1. ordered Rb2Sn0.5Ge0.5Se3 (P1): r²SCAN+rVV10 electron band mass 1.50 m0
2. K2Cd2O3 (P21/c): r²SCAN electron band mass 0.26 m0
3. BeIn2S4 (I-42m): r²SCAN electron band mass 0.24 m0
4. PuCl4 (Cmmm): r²SCAN+rVV10 electron band mass 4.00 m0